Calculations on Ca3SnTe4 (#123) with r²SCAN+rVV10 yield a total magnetic moment per atom of 0.00 Bohr magnetons per atom.
With r²SCAN, we obtain for NaNiAsO4 (#148) a G-modulus of 38 GPa and a Young modulus of 97 GPa.